First-principles data

With DFT-r2SCAN, we obtain for GdAuIn [#189] a highest spin moment in any atom-centred sphere of 7.13 μB.
Calculations on Hf4SiC2Sb [#187] with DFT-r2SCAN yield an elastic tensor component C11 of 231 GPa, an elastic tensor component C12 of 113 GPa, an elastic tensor component C13 of 122 GPa, an elastic tensor component C33 of 281 GPa and an elastic tensor component C44 of 122 GPa.
With DFT-r2SCAN, we obtain for MgPdPt4Sb [P4/mmm] a formation enthalpy of -0.53 eV per atom.
With DFT-HSE06, we obtain for RbTlPuF6 [#163] a computed minimum direct band gap of 3.90 eV.